Simulation summary

formula & system & functional & remark & nuclear quadrupole coupling constant C_Q of ¹⁷O [MHz] & quadrupolar asymmetry parameter ηQ \\
\hline
melt-quenched amorphous InGaZnO4 (quench rate 270 K/ps) & O atom (bonded to 2 Ga and 1 Zn; 2.74 Å from the defect) at an O vacancy holding one H (charge -1; as H on metal; the missing O was bonded to 1 In, 1 Ga and 1 Zn; nearest metals Zn at 1.5 Å, Ga at 2.0 Å, In at 2.8 Å, In at 3.2 Å and Ga at 3.3 Å) & DFT (r2SCAN) & such values missed their lab check; a learned potential made the glass; it may ionize in a larger cell; metals trap two of the electrons, and in HSE06 such forms are almost never as stable as charge +1 & 5.92 & 0.66 \\